With SOGGA11, we obtain for trigonal V₂Ru (space group #164) an enthalpy of formation of -0.3 eV atom⁻¹. Calculations on rhombohedral BiVF₆ (space group #148) (on the lattice of BiCrF6) with HSE yield a mean nearest-neighbour (NN) spacing of 1.983 Å and a ⟨d⟩ from the V site to its 6 NNs of 1.942 Å.